Simulation summary

B3LYP-D4/C-PCM gives the first intermediate in the aqueous cleavage of the Ge-Ge bond of Ge(GeH3)2F-GeH3 (a cluster model of germanium) by OH⁻ (3 further explicit waters, etchant at 1 mol/L, associative path; at this point: adduct) a Ge-Ge bond distance (bond to the leaving group) of 2.437 Å, a length of the new Ge-O bond of 1.968 Å and a ∠(new bond, bond to LG) of 99 deg.
B3LYP-D4/C-PCM gives the second transition state in the aqueous cleavage of the Ge-Ge bond of GeH2-Ge on an edge of a ten-atom cage cut from germanium and capped with H, as on a (100) face (a cluster model of germanium) by water (3 further explicit waters, in pure water, direct path with no adduct; at this point: H transfer) a Ge-Ge bond distance (bond to the leaving group) of 4.217 Å and an abs(ν_imag) of 588 1/cm.
B3LYP-D4/C-PCM predicts that the first intermediate in the aqueous cleavage of the Ge-Ge bond of Ge(GeH3)(OH)2-GeH3 (a cluster model of germanium) by HF2⁻ (no further explicit waters, etchant at 1 mol/L, associative path; at this point: adduct) has a Ge-Ge bond distance (bond to the leaving group) of 2.442 Å, a length of the new Ge-F bond of 1.979 Å and a ∠(new bond, bond to LG) of 89 deg.
B3LYP-D4/C-PCM predicts that the second intermediate in the aqueous oxidation of the Ge-Ge bond of GeH(GeH3)(OH)-GeH3 (a cluster model of germanium) by H2SO5 (3 further explicit waters, etchant at 1 mol/L, its parts already together, multistep oxidation; at this point: adduct) has a Ge-Ge bond distance (bond to the leaving group) of 2.440 Å.
B3LYP-D4/C-PCM predicts that the third transition state in the aqueous cleavage of the Ge-Ge bond of Ge(GeH3)(OH)2-GeH3 (a cluster model of germanium) by F⁻ (4 further explicit waters, etchant at 1 mol/L, associative path; at this point: H transfer) has a Ge-Ge bond distance (bond to the leaving group) of 4.130 Å and an abs(ν_imag) of 1409 1/cm.
B3LYP-D4/C-PCM gives the first intermediate in the aqueous cleavage of the Ge-Ge bond of Ge(OGeH3)3-GeH3 (a cluster model of germanium under its native oxide) by HF2⁻ (3 further explicit waters, etchant at 1 mol/L, associative path; at this point: adduct) a Ge-Ge bond distance (bond to the leaving group) of 2.430 Å, a length of the new Ge-F bond of 1.991 Å and a ∠(new bond, bond to LG) of 92 deg.